Simulation summary

* Mg2ZnO3 (space group P-3m1), +3% uniaxial strain along [0001]: PBE frequency of the lowest Γ-point optical mode (negative values denote imaginary frequencies) 117.5 1/cm, average high-frequency dielectric constant 3.789, n_avg (long-wavelength limit, mean over directions) 1.947, birefringence (n_e − n_o) 0.000
* rutile germanium dioxide (space group P4₂/mnm, no. 136), +1.6% uniaxial deformation along [100], cell otherwise fixed: PBE frequency of the lowest Γ-point optical mode (negative values denote imaginary frequencies) 157.1 1/cm
* PbAl₂ZrO₆ (space group R32, no. 155): MACE-MPA-0+D3(BJ) (machine-learned potential) frequency of the lowest Γ-point optical mode (negative values denote imaginary frequencies) -245.0 1/cm
* CoAgAl₂ (space group P4/mmm, no. 123), -2% biaxial strain parallel to (001): PET-OMat-S (machine-learned potential) frequency of the lowest Γ-point optical mode (negative values denote imaginary frequencies) 76.84 1/cm
* WZ indium phosphide: GFN1-xTB (tight binding) frequency of the lowest Γ-point optical mode (negative values denote imaginary frequencies) 46.25 1/cm
* TaN (space group P63/mmc), on the lattice of HfN: PET-OMat-S (machine-learned potential) frequency of the lowest Γ-point optical mode (negative values denote imaginary frequencies) 76.95 1/cm
* CdPbO3 (space group Pm-3m): MACE-MPA-0 (machine-learned potential) frequency of the lowest Γ-point optical mode (negative values denote imaginary frequencies) -252.6 1/cm
* wurtzite InN (space group P63mc), -3% biaxial strain in the (10-10) plane, other dimensions held: PET-OMat-S (machine-learned potential) frequency of the lowest Γ-point optical mode (negative values denote imaginary frequencies) 84.52 1/cm